Computed values

According to ωB97X-V, the ReCl5 + BH3 → ReHCl4 + BH2Cl TS (ligand exchange, gas phase) (triplet-state reaction, step 2 out of 2) has a Re-Cl distance (bond that the reaction breaks) of 3.09 Å, a Re-Cl Mayer bond order (bond that the reaction breaks) of 0.21, a B-H distance (bond that the reaction breaks) of 2.09 Å, a B-H Mayer bond order (bond that the reaction breaks) of 0.06, a Re-H distance (bond that the reaction forms) of 1.65 Å and a Re-H Mayer bond order (bond that the reaction forms) of 0.87. According to ωB97X-D3(BJ), the TS of the protolysis ReCl5(g) + CH3CH(CH3)OH(g) → Re(CH3CH(CH3)O)Cl4(g) + HCl(g) (triplet pathway) has a Re-Cl distance (breaking bond) of 2.55 Å, a Re-Cl Mayer bond order (breaking bond) of 0.51, a H-O distance (breaking bond) of 1.39 Å, a H-O Mayer bond order (breaking bond) of 0.24, a Re-O distance (forming bond) of 1.93 Å and a Re-O Mayer bond order (forming bond) of 0.87.